Calculated properties

isolated system of one neutral chlorine atom and one neutral gallium atom, lowest-energy state found, separate α and β spatial orbitals by scalar-relativistic r2SCAN → expectation value of S² (0.2 Å apart) 2.01, expectation value of S² (0.25 Å apart) 0.00, expectation value of S² (0.3 Å apart) 0.00, expectation value of S² (0.35 Å apart) 0.00, expectation value of S² (0.4 Å apart) 2.02, expectation value of S² (0.45 Å apart) 2.01
isolated system of one neutral aluminum atom and one neutral nickel atom, lowest-energy state found, separate α and β spatial orbitals by scalar-relativistic r2SCAN → expectation value of S² (1.1 Å apart) 0.76, expectation value of S² (1.2 Å apart) 0.77, expectation value of S² (1.3 Å apart) 0.77, expectation value of S² (1.4 Å apart) 0.77, expectation value of S² (1.5 Å apart) 0.77, expectation value of S² (1.6 Å apart) 0.76
isolated system of one neutral vanadium atom and one neutral xenon atom, lowest-energy state found, separate α and β spatial orbitals by scalar-relativistic r2SCAN → expectation value of S² (1.3 Å apart) 8.77, expectation value of S² (1.4 Å apart) 8.78, expectation value of S² (1.5 Å apart) 8.78, expectation value of S² (1.6 Å apart) 8.77, expectation value of S² (1.8 Å apart) 8.76, expectation value of S² (2 Å apart) 8.76
isolated system of one neutral molybdenum atom and one neutral bismuth atom, lowest-energy state found, separate α and β spatial orbitals by scalar-relativistic r2SCAN → expectation value of S² (1.5 Å apart) 3.77, expectation value of S² (1.6 Å apart) 3.77, expectation value of S² (1.8 Å apart) 3.83, expectation value of S² (2 Å apart) 3.95, expectation value of S² (2.2 Å apart) 4.24, expectation value of S² (2.4 Å apart) 4.70
an isolated pair of neutral Ca and Se atoms, lowest electronic state found, spin-unrestricted by scalar-relativistic r2SCAN → expectation value of S² (2 Å apart) 0.00, expectation value of S² (2.2 Å apart) 0.00
isolated system of one neutral potassium atom and one neutral arsenic atom, lowest-energy state found, separate α and β spatial orbitals by scalar-relativistic r2SCAN → expectation value of S² (1.1 Å apart) 0.00, expectation value of S² (1.2 Å apart) 0.00, expectation value of S² (1.3 Å apart) 0.00, expectation value of S² (1.4 Å apart) 0.00, expectation value of S² (1.5 Å apart) 0.00, expectation value of S² (1.6 Å apart) 0.00
an isolated pair of neutral Ga and Bi atoms, lowest electronic state found, spin-unrestricted by scalar-relativistic r2SCAN → expectation value of S² (0.35 Å apart) 2.01, expectation value of S² (0.4 Å apart) 1.00, expectation value of S² (0.45 Å apart) 1.05, expectation value of S² (0.5 Å apart) 1.02, expectation value of S² (0.6 Å apart) 2.01, expectation value of S² (0.7 Å apart) 2.00
an isolated pair of neutral O and I atoms, lowest electronic state found, spin-unrestricted by scalar-relativistic r2SCAN → expectation value of S² (0.2 Å apart) 0.75, expectation value of S² (0.25 Å apart) 0.75, expectation value of S² (0.3 Å apart) 0.75, expectation value of S² (0.35 Å apart) 0.75, expectation value of S² (0.4 Å apart) 0.75, expectation value of S² (0.45 Å apart) 0.75